Simulation summary

Task: estimate the DFT-PBE result for Pb2TiSnO6(010) surface (Amm2) (8.0 Å film).
Answer: mean nearest-neighbour distance 2.023 Å, separation of the film's two opposite outermost atomic planes 7.969 Å and closest atom–atom distance 1.785 Å

Q: What does DFT-PBE give for a Mo substitutional on W (Mo(W)) in tetragonal tungsten disilicide (under -2.4% of biaxial strain in the (001) plane, 1 in 9)?
A: The unit-cell parameter a is 3.152 Å, the c-axis length is 7.936 Å, the mean distance between the dopant and its 10 nearest neighbours is 2.598 Å and the change in cell volume per atom is -0.016 %.

Q: What does PET-OMAD-S (machine-learned potential) give for ordered MoGe0.5Si1.5 (Amm2)?
A: The volume per atom is 14 A^3/atom.

Q: What does PET-OMat-S (machine-learned potential) give for an In substitutional on Cd (In(Cd)) (site 6 of 6) in Cd3SSeTe (P3m1) (1 in 18)?
A: The ΔE_sub is 0.5 eV.